compound & case & functional & remark & integrated IR absorption intensity per cell, polarised along the surface normal [km/mol] \\
\hline
α-cristobalite SiO2(101) with 4.9 single silanols per nm² & band of the bend of CH bonded to two C and Hf (mixed with the C-C stretch of CH bonded to two C and Hf; the 3rd highest in wavenumber of 5 such; 2 modes per cell) at the reacting site after the step O-Hf(C5H5)(NMe2)(OH)* + H2O → O-Hf(C5H5)(OH)2* + HNMe2 (earlier: HfCp(NMe2)3 binds at O-H and loses NMe2 as HNMe2, then H2O replaces the grafted group's NMe2 with OH, releasing HNMe2), 1.6 nm² cell & PBEsol & not checked against measurements; the product may have lower forms & 5.0 \\